## yttrium indium telluride Y2InTe4 (space group P-3m1), no spin
vdW-DF3-opt2 results
theoretical density: 5.72 g cm⁻³
density of states at the Fermi energy: 0.59 per eV per atom

## Tl2CuMgScTe4 (space group R3m)
r2SCAN results
theoretical density: 6.26 g cm⁻³
formation energy with respect to competing phases: 34 meV per atom
cohesive energy: 3.30 eV atom⁻¹

## TiSCl (space group Pmmn)
r2SCAN+rVV10 results
theoretical density: 3.22 g cm⁻³
formation energy with respect to competing phases: 31 meV per atom
cohesive energy: 4.89 eV atom⁻¹
density of states at the Fermi energy: 0.34 per eV per atom

## Sc3Nb7Al2 (space group P4/mmm)
r2SCAN results
theoretical density: 6.14 g cm⁻³
formation energy with respect to competing phases: 56 meV per atom
cohesive energy: 5.47 eV atom⁻¹
density of states at the Fermi energy: 1.11 per eV per atom

## beryllium silicide Be3Si2 (space group P-3)
r2SCAN results
theoretical density: 2.17 g cm⁻³
formation energy with respect to competing phases: 107 meV per atom
cohesive energy: 4.04 eV atom⁻¹
density of states at the Fermi energy: 0.11 per eV per atom

## gold gallium telluride AuGaTe2 (space group P42/mbc)
r2SCAN+rVV10 results
theoretical density: 7.89 g cm⁻³
formation energy with respect to competing phases: 69 meV per atom
cohesive energy: 3.15 eV atom⁻¹
density of states at the Fermi energy: 0.03 per eV per atom

## chalcopyrite ZnSiSb2
r2SCAN results
theoretical density: 5.09 g cm⁻³
formation energy with respect to competing phases: 45 meV per atom
cohesive energy: 2.84 eV atom⁻¹

## Ti-Nb-Cu compound TiNb2Cu (space group R-3m)
r2SCAN results
theoretical density: 7.68 g cm⁻³
formation energy with respect to competing phases: 112 meV per atom
cohesive energy: 5.32 eV atom⁻¹
density of states at the Fermi energy: 0.77 per eV per atom

## lanthanum magnesium nitride La7Mg2N8 (space group P-3m1)
r2SCAN results
theoretical density: 6.36 g cm⁻³
formation energy with respect to competing phases: 19 meV per atom
cohesive energy: 5.45 eV atom⁻¹
density of states at the Fermi energy: 0.16 per eV per atom

## calcium yttrium bismuth telluride CaY2Bi2Te3 (space group P4/nmm)
r2SCAN+rVV10 results
theoretical density: 7.04 g cm⁻³
formation energy with respect to competing phases: 27 meV per atom
cohesive energy: 4.30 eV atom⁻¹
density of states at the Fermi energy: 0.10 per eV per atom

## La-Au-Bi compound La3Au3Bi4 (space group I-43d)
r2SCAN+rVV10 results
theoretical density: 11.10 g cm⁻³
formation energy with respect to competing phases: -78 meV per atom
cohesive energy: 4.38 eV atom⁻¹

## PoSe3 (space group P2/m)
optB86b-vdW results
theoretical density: 6.77 g cm⁻³

## Mn-Ni compound MnNi2 (space group I41/amd)
r2SCAN results
theoretical density: 8.29 g cm⁻³
formation energy with respect to competing phases: 40 meV per atom
cohesive energy: 4.37 eV atom⁻¹
density of states at the Fermi energy: 0.51 per eV per atom

## orthorhombic barium bromide (space group Pnma)
r2SCAN results
theoretical density: 4.76 g cm⁻³
cohesive energy: 4.11 eV atom⁻¹
experiment: density 4.781 g/cm³ (C23), cohesive energy 275.8 kcal/mol

## OsAsS (space group P21)
r2SCAN+rVV10 results
theoretical density: 10.08 g cm⁻³
formation energy with respect to competing phases: 12 meV per atom
cohesive energy: 5.35 eV atom⁻¹
experiment: OsAsS (arsenopyrite type, P21/c): density 10.03 g/cm³ (298 K, X-ray density)

## CsSnCl3 (cesium tin chloride) (space group R3c)
r2SCAN+rVV10 results
theoretical density: 3.54 g cm⁻³
formation energy with respect to competing phases: 12 meV per atom
cohesive energy: 3.35 eV atom⁻¹
experiment: CsSnCl3 (monoclinic, P21/c): density 3.45 g/cm³ (single crystal, directly measured density)

## yttrium cobalt oxide YCo3O6 (space group Pnma)
r2SCAN results
theoretical density: 6.29 g cm⁻³
formation energy with respect to competing phases: 17 meV per atom
cohesive energy: 5.49 eV atom⁻¹

## thallium silver iodide TlAgI2 (space group I4/mcm)
r2SCAN+rVV10 results
theoretical density: 7.10 g cm⁻³
formation energy with respect to competing phases: -2 meV per atom
cohesive energy: 2.59 eV atom⁻¹

## lutetium scandium gold antimonide LuSc5Au6Sb8 (space group I-4)
r2SCAN+rVV10 results
theoretical density: 9.54 g cm⁻³
formation energy with respect to competing phases: 36 meV per atom
cohesive energy: 4.25 eV atom⁻¹

## TiMoRe2 (space group Fm-3m)
PBEsol results
theoretical density: 14.48 g cm⁻³
formation energy with respect to competing phases: -19 meV per atom
density of states at the Fermi energy: 0.38 per eV per atom

## potassium molybdenum rhenium oxide K2Mo3ReO12 (space group Fmmm)
r2SCAN results
theoretical density: 5.44 g cm⁻³
formation energy with respect to competing phases: 54 meV per atom
cohesive energy: 5.40 eV atom⁻¹
density of states at the Fermi energy: 0.19 per eV per atom

## Ge4SiO4Te2Se4 (space group I-4)
r2SCAN results
theoretical density: 3.58 g cm⁻³
formation energy with respect to competing phases: 62 meV per atom
cohesive energy: 4.12 eV atom⁻¹

## vanadium tungsten oxide V4W5O25 (space group I-4)
r2SCAN+U results
theoretical density: 5.97 g cm⁻³
formation energy with respect to competing phases: 112 meV per atom

## Cu2AlBSe4 (space group I-4)
r2SCAN results
theoretical density: 5.20 g cm⁻³
formation energy with respect to competing phases: 35 meV per atom
cohesive energy: 3.92 eV atom⁻¹

## magnesium cobalt boride MgCoB4 (space group Pbam)
r2SCAN results
theoretical density: 4.18 g cm⁻³
formation energy with respect to competing phases: -5 meV per atom
cohesive energy: 5.43 eV atom⁻¹
density of states at the Fermi energy: 0.12 per eV per atom

## strontium lanthanum bismuth bromide Sr15LaBi12Br4 (space group P2)
r2SCAN+rVV10 results
theoretical density: 6.08 g cm⁻³
formation energy with respect to competing phases: 96 meV per atom
cohesive energy: 3.45 eV atom⁻¹
density of states at the Fermi energy: 0.23 per eV per atom

## strontium calcium vanadium oxide SrCaV4O8 (space group C2)
r2SCAN+U results
theoretical density: 4.99 g cm⁻³
formation energy with respect to competing phases: 21 meV per atom

## vanadium ruthenium phosphide VRuP (space group F-43m)
r2SCAN results
theoretical density: 6.88 g cm⁻³
formation energy with respect to competing phases: 168 meV per atom
cohesive energy: 5.41 eV atom⁻¹

## cesium platinum sulfide CsPt2S3 (space group R-3m)
optB86b-vdW results
theoretical density: 6.74 g cm⁻³
formation energy with respect to competing phases: -40 meV per atom

## Sc6SeS5 (space group P-3m1)
r2SCAN results
theoretical density: 3.89 g cm⁻³
formation energy with respect to competing phases: 27 meV per atom
cohesive energy: 5.52 eV atom⁻¹
density of states at the Fermi energy: 0.47 per eV per atom

## Sn3GeO6 (space group R3)
r2SCAN results
theoretical density: 5.26 g cm⁻³
formation energy with respect to competing phases: 57 meV per atom
cohesive energy: 4.70 eV atom⁻¹

## Cu2Ge3As2Te2 (space group Pc)
r2SCAN+rVV10 results
theoretical density: 5.83 g cm⁻³
formation energy with respect to competing phases: 49 meV per atom
cohesive energy: 3.54 eV atom⁻¹
density of states at the Fermi energy: 0.15 per eV per atom